Calculated properties

We ran r2SCAN+rVV10 on the etch step *Al + *OH + HF(g) → *Al-F + H2O(g) (HF turning OH into H2O) on hydroxylated α-Al2O3(0001), with 15.3 bridging OH per nm² (1.37 nm² cell) and found that its Al-F separation at the saddle point (bond formed in the reaction) is 2.63 Å, its O-H separation at the saddle point (bond formed in the reaction) is 1.00 Å, its r(F-H) at the TS, bond broken is 1.50 Å, its O–Al distance at the saddle point, shorter of two bonds broken by the reaction is 3.86 Å, its r‡(O-Al), longer of two cleaved bonds is 4.27 Å and its lower bound on ν‡, the imaginary frequency at the saddle point is 115 cm^-1.